Simulation summary

Task: estimate the DD-PBE0 on HSE06 geometries result for V_La–F_O in hexagonal lanthana (net charge -3, electron spin 1/2, host O site with 4 bonds to La averaging 2.39 Å, symmetry close to Cs).
Answer: net spin on all the F atoms 0.06 electrons, net spin on all the La atoms 0.50 electrons and net spin on all the O atoms 0.44 electrons